First-principles data

At the ωB97M-V/SMD//B3LYP-D4 level, SiH$_2$(GeH$_3$)-H + H$_2$O$_2$ + HF in water, oxidation at the Si-H bond (cluster model of SiGe) (extra explicit H2O: 3, etchant: 1 M and preassociated, oxidation: multistep) (remark: this method missed its lab check) shows an E$_{elec}$(RC) rel. to isolated reactants of -16.8 kJ/mol, an E$_{el}$(TS1) − E$_{el}$(separated reactants) for Si–O bond formation with 4 H transfers of 69.3 kJ/mol, a ΔE$_{el}$(separated reactants → intermediate adduct) of 65.6 kJ/mol, an electronic energy of transition state 2 with respect to the isolated reactants, H-O formation, Si-H cleavage and O-O cleavage of 97.7 kJ/mol and an electronic energy of the post-reaction complex with respect to the separated reactants of -448.0 kJ/mol.

According to ωB97M-V/SMD//B3LYP-D4, the aqueous etch step in which H$_3$PO$_4$ breaks the Si-O bond of the Sn-silicate cluster SiF$_3$-OSn(OH)$_3$ (3 additional explicit water molecules, 1 M etchant, associative mechanism) (remark: this method missed its lab check; includes the metal's uptake of water; the metal may hold too few waters; forms with a further bridge, which can be much lower, were left out) has an E$_{elec}$(RC) rel. to isolated reactants of -136.6 kJ/mol, an electronic energy of the first saddle point (Si–O bond formation) measured from the separated reactants of -105.4 kJ/mol, an electronic energy of the first intermediate (adduct) relative to the separated reactants of -139.8 kJ/mol, an electronic energy of the transition state involving 2 hydrogen transfers (TS2) referenced to the infinitely separated reactants of -103.4 kJ/mol, an electronic energy of the second intermediate (adduct) relative to the isolated reactants of -120.6 kJ/mol and an electronic energy of the third transition state (formation of the Si–O bond) with respect to the isolated reactants of -110.0 kJ/mol.

At the ωB97M-V/SMD//B3LYP-D4 level, the aqueous cleavage of the Si-N bond of Si(OH)3-NH2 (a cluster model of silicon nitride) by HF (1 further explicit water, etchant at 1 mol/L, associative path) (remark: this method missed its lab check) shows an E$_{elec}$(RC) rel. to isolated reactants of -42.1 kJ/mol, an electronic energy of the first saddle point (Si–F bond formation) measured from the separated reactants of -28.3 kJ/mol, a ΔE$_{el}$(separated reactants → intermediate adduct) of -114.2 kJ/mol, a ΔE$_{elec}$ of the Si–N bond-breaking transition state TS2 vs. separated reactants of -83.5 kJ/mol and an electronic energy of the post-reaction complex with respect to the separated reactants of -97.1 kJ/mol.

At the ωB97M-V/SMD//B3LYP-D4 level, neutral Si–O bond hydrolysis in SiF$_3$–OSi(OH)$_3$ (SiO$_2$ cluster model) in water (no added explicit waters, c(etchant) = 1 mol dm⁻³, via an associative pathway) (remark: this method missed its lab check) shows an E$_{elec}$(RC) rel. to isolated reactants of -22.9 kJ/mol, an electronic energy of the first saddle point (Si–O bond formation) measured from the separated reactants of -16.0 kJ/mol, an electronic energy of the first intermediate (adduct) relative to the separated reactants of -19.5 kJ/mol, a ΔE(TS2, H transfer) relative to separated reactants of 88.3 kJ/mol, an electronic energy of the second intermediate (adduct) relative to the isolated reactants of 1.4 kJ/mol and a relative electronic energy of TS3 (Si-O scission, separated reactants set to zero) of 3.1 kJ/mol.